Simulation summary

- Ga-Zn-O in the amorphous phase (Ga:Zn at. ratio 5:1), Ga atom (with a share of the trapped electrons; neighbours O at 1.87, 1.98 and 2.02 Å; nearest metal Ga at 2.55 Å; 1.49 Å from the defect) at an O vacancy (charge 0; the missing O was bonded to 3 Ga; nearest metals Ga at 1.5 Å, Ga at 1.7 Å, Ga at 2.9 Å, Ga at 3.0 Å and Zn at 3.5 Å): LAK ΔSCF on r²SCAN geometries (remark: not checked against measurements; a learned potential made the glass) XPS chemical shift ΔEb of the Ga 2p level relative to its mean in the defect-free film -0.25 eV
- β-Si3N4(0001) functionalized with 6.0 NH2 and 6.0 NH per square nanometer, reaction N-H* + SiH3Cl → N-SiH3* + HCl (first ligand exchange), A_cell = 1.50 nm²: transition-state theory on rev-vdW-DF2//r²SCAN+rVV10 (remark: r2SCAN+rVV10 missed its lab check on barriers; the products lie above the transition state) log10 of the gas-surface reaction rate per available site (s⁻¹) at a reactant partial pressure of 1 Torr and 100 °C 0.7, log10 of the gas-surface reaction rate per available site (s⁻¹) at a reactant partial pressure of 1 Torr and 200 °C 0.8, log10 of the gas-surface reaction rate per available site (s⁻¹) at a reactant partial pressure of 1 Torr and 300 °C 0.8, log10 of the gas-surface reaction rate per available site (s⁻¹) at a reactant partial pressure of 1 Torr and 400 °C 0.9, decimal log of the rate constant in s⁻¹ for passing the barrier from an intermediate at 100 °C 7.1, decimal log of the rate constant in s⁻¹ for passing the barrier from an intermediate at 200 °C 8.2
- In2O3(111) (bixbyite, clean surface), Si atom (in H2ISi; bonded to 2 H and I, and to O of the surface) of reacted SiH2I2 (split into H2ISi (on O) and I (on In)), adsorbate coverage of 0.56 per nm²: r²SCAN ΔSCF on r²SCAN+rVV10 geometries (remark: its lab check passed, but had no case like this; other products may be lower) Si 2p3/2 BE (vs. E_vac of the adsorbate-free surface, one-point calibration to experiment) 107.44 eV
- zinc-blende Ge0.5Si0.5, Li incorporated on the Ge sublattice (Li_Ge): HSE06 nearest-neighbour Li–Ge distance, charge state +1 2.49 Å, Δr(Li) from the lattice site, q = +1 2.28 Å, nearest-neighbour Li–Ge distance, charge state 0 2.50 Å, Δr(Li) from the lattice site, q = 0 2.26 Å
- MgO (magnesium monoxide), Ga-Ti pair (Ga_Mg–Ti_Mg), q = -1, S = 1, near-C2v point group: r²SCAN on HSE06 geometries N↑ − N↓ summed over all Ga atoms -0.01 electrons, N↑ − N↓ summed over all Mg atoms 0.08 electrons, N↑ − N↓ summed over all O atoms 0.25 electrons, N↑ − N↓ summed over all Ti atoms 1.68 electrons
- AlN(000-1) covered with H, reaction InCH3(g) + H* → InH(CH3)* (insertion in a surface bond) at a surface N atom, 3/4-monolayer H on the top-layer atoms, 1.00 nm² in-plane cell: HSE06-D3(BJ)//r²SCAN+rVV10 (remark: not checked against measurements) Ea (from the adsorbed state) 1.63 eV, E(TS) − E(separated reactants) 0.29 eV, reverse barrier 1.35 eV
- Si/Ti-terminated Ti5Si3(0001) with one outermost Si atom replaced by Sn: rev-vdW-DF2 (remark: this method missed its lab check on pure metals) substitution energy referenced to solid α-Sn and solid Si 0.26 eV, energy of the impurity at this site relative to the same kind of site 5.1 Å deep (negative means more stable here) -1.21 eV
- amorphous oxide with a metal composition of In:Ga:Zn = 4:1:1, In atom (bonded to 6 O; 3.23 Å from the defect) at an O vacancy with one H 3.7 Å away (charge -1; as H on metal; the missing O was bonded to 4 In; the metals nearest to the vacant site are Ga at 1.7 Å, In at 1.7 Å, In at 1.8 Å, In at 3.2 Å and Zn at 3.6 Å): r2SCAN (remark: such values missed their lab check, which had only other elements; a learned potential made the glass; it may ionize in a larger cell; metals trap two of the electrons, and in HSE06 such forms are almost never as stable as charge +1) QCC C_Q for In-115 -184 MHz, electric field gradient asymmetry parameter 0.40
- low-density amorphous InGaZnO4 (5.24 g/cm³), O atom (of a hydroxyl; neighbours In at 2.02 Å (which has 4 O), In at 2.12 Å (5 O); H at 0.996 Å; 1.0 Å from the defect) at interstitial H (charge +1; as a hydroxyl; nearest metals Zn at 2.4 Å, In at 2.5 Å, In at 2.7 Å, In at 2.7 Å and Zn at 3.6 Å), 1 eV line broadening, absolute energy scale set by the measured peak of ZnO: r²SCAN with half a core hole (remark: not checked against measurements; a learned potential made the glass) oxygen K-edge photoabsorption cross section at peak 1 of 3 0.60 Mb, O K-edge XANES peak height (absolute cross section, 2nd of 3 peaks) 1.14 Mb, O K-edge XANES intensity at the top of peak 3 of 3 (as a cross section) 1.15 Mb
- hexagonal MoC (molybdenum monocarbide) (P-6m2, No. 187), vacancy-mediated Ni diffusion, substituting for C, as a complex with a vacant C site: RPBE on r²SCAN geometries (remark: not checked against measurements) vacancy–solute binding energy, positive for attraction 0.27 eV
- a-SiO2 slab with a surface OH concentration of 4.1 per nm², reaction O-H* + O-Ga(NMe2)2* → (O)2Ga(NMe2)* + HNMe2 (later ligand exchange; following O-H* + Ga(NMe2)3 → O-Ga(NMe2)2* + HNMe2; the grafted Ga is bonded to one O and one OH of the surface), A_cell = 1.45 nm²: rev-vdW-DF2//r²SCAN+rVV10 (remark: r2SCAN+rVV10 missed its lab check on barriers; one patch of a glass that a learned potential made; the path ends above the lowest product, and the step's own rise may be far lower; the starting surface has a lower form) overall barrier for reaction and desorption, taken as the largest uphill energy difference from any earlier to any later state 2.24 eV
- three-coordinated Si defect (2 × Si, 1 × O neighbors) near the interface of Si(001) with Al2O3, 0.6 Å into the Si from interface 2, the lower (001) face of Si against Al2O3, total charge 0, reaction: Si-F + H2O → Si-OH + HF: RPBE (remark: one path at one site in one model; an end point may not be fully relaxed; the path dips below its end; not checked against measurements) energy of the final state with respect to the neutral passivated site alone and a free H2O molecule 1.25 eV
- Si3H8 adsorbed on the Si-terminated (011) surface of MnP-type RhSi (axes b < a < c) with 7.6 Cl per nm² adsorbed beforehand, slab cell with a surface area of 1.58 nm²: rev-vdW-DF2 (remark: an adsorbed state may be short-lived) longest Si–H bond in the adsorbed species 1.50 Å, Si–Si bond length in the adsorbate 2.35 Å
- a regular O atom (as a self-trapping site) near the interface of amorphous Al2O3 on amorphous InGa3Zn2O8, 5.8 Å into the amorphous InGa3Zn2O8 from interface 1, at a site bonded to 1 Ga + 2 In: HISS (remark: one site in one model; shallow levels aren't counted) lowest-formation-energy charge state across the whole amorphous InGa3Zn2O8 band gap 0.00 e
- V_O near the SiO2/4H-SiC interface, polar (0001) and (000-1) faces, 3.5 Å into the amorphous SiO2 from interface 1, the Si face, (0001), of 4H-SiC against SiO2, total charge 0, reaction: Si-Si + a free H atom → Si• + H-Si, or a bridge of H: HISS (remark: one path at one site in one model; the start is hardly a minimum; the reactants have a lower arrangement; the products have a lower arrangement; not checked against measurements) reaction energy, ΔE -2.22 eV
- Hf-doped layered hexagonal AlN with charge-compensating cation vacancies (Hf on 6.25%, vacancies on 2.08% of cation sites), layers held flat, lattice-matched in plane to wurtzite (0001), biaxially strained by +2%, one SQS supercell (Al44Hf3N48): r²SCAN+rVV10 (remark: not checked against measurements) energy difference from the wurtzite film, E − E_film(wurtzite) 222.9 meV per formula unit